We ran MACE-MPA-0 (machine-learned potential) on monoclinic GeHfO8SiSn (No. 3) ((2,2) superlattice) and found that its bulk modulus B0 is 203 GPa.